TaNbW2 in F-43m / DFT-HSE06 / average DOS within approximately ±0.4 eV of the Fermi level: 0.629 states/eV per atom / Hill shear modulus: 62.19 GPa / isotropic Young's modulus in the Voigt–Reuss–Hill (VRH) scheme: 172.8 GPa / elastic tensor component C$_{11}$: 389.6 GPa / elastic tensor component C$_{12}$: 194.2 GPa / elastic tensor component C$_{44}$: 45.59 GPa
Pd$_5$In in R32 / DFT-PBEsol / average DOS within approximately ±0.4 eV of the Fermi level: 1.008 states/eV per atom
Ru2Ni5Ge2Si2 in P3m1, neutral Ni vacancy (next to 3 Ge, 5 Ni, 3 Ru and 3 Si), 33-atom cell / TPSS / average DOS within approximately ±0.4 eV of the Fermi level: 0.608 states/eV per atom
VRuGa in I4mm / DFT-PBEsol / average DOS within approximately ±0.4 eV of the Fermi level: 0.647 states/eV per atom
SrLaO in P-1, neutral La vacancy (site 2 of 2), 36-atom cell / DFT-HSE06 / average DOS within approximately ±0.4 eV of the Fermi level: 0.644 states/eV per atom
PbCuAsF in P4/nmm / DFT-HSE06 / average DOS within approximately ±0.4 eV of the Fermi level: 0.260 states/eV per atom
Sc$_2$IrInO$_8$ in Cmmm, neutral vacancy on the O sublattice (next to 1 Ir), 24 atoms per supercell / TM / average DOS within approximately ±0.4 eV of the Fermi level: 0.473 states/eV per atom
HfFe$_6$Zn$_6$ in C2/m / DFT-PBEsol (remark: doubtful: it relaxed to a cell whose proportions differ from the given one's by over 8%) / average DOS within approximately ±0.4 eV of the Fermi level: 0.760 states/eV per atom / DOS spin polarization near E$_F$: -18.92 % / largest atomic spin magnetic moment: 2.033 Bohr magnetons